LAK gives RuIrCo [P3m1] (at 8 GPa) (remark: doubtful) a V/N of 13.2 Å³ per atom.
r2SCAN meta-GGA gives Y2AsBi [P4/mmm] a V/N of 28.2 Å³ per atom.
MACE-MPA-0 (machine-learned potential) gives MoWC [Pca2_1] (-1.6% uniaxial strain along [001]) a V/N of 12.5 Å³ per atom.
PET-OMAD-S+D3(BJ) (machine-learned potential) predicts that Xe [Fm-3m] has a V/N of 55.1 Å³ per atom.